[PET-OMAD-S (machine-learned potential)] hexagonal CuTiSn [P63mc]: V/N = 16.5 A^3/atom